Simulation summary

| crystal | case | theory | remark | result |
|---|---|---|---|---|
| H-terminated Si(111) (one H per surface Si atom) | reaction Si-H* + AlMe2(OiPr) → Si-AlMe(OiPr)* + CH4 (ligand exchange on a hydrogen-ended surface), computational cell spanning 1.15 nm^2 | rev-vdW-DF2//r2SCAN+rVV10 | not checked against measurements | activation energy E_a measured from the adsorbed state 1.10 eV; transition-state energy relative to the separated reactants 0.58 eV; reverse barrier height measured from the adsorbed product state 1.48 eV; overall energy barrier including desorption (largest rise from any state to a subsequent one) 1.10 eV |
| methylated amorphous SiO2 with 2.8 Si-CH3/nm² and 1.4 OH/nm² (model of SiOCH) | reaction Ru(dmbd)(CO)3 → Ru(dmbd)(CO)2* + CO (Ru(dmbd)(CO)3 = tricarbonyl(2,3-dimethylbutadiene)ruthenium), 1.45 nm² periodic slab model | r2SCAN+rVV10 | this method missed its lab check on barriers; one patch of a glass that a learned potential made; the slab may have a lower form | activation barrier relative to the adsorbed state 1.62 eV; transition-state energy relative to the separated reactants 0.94 eV |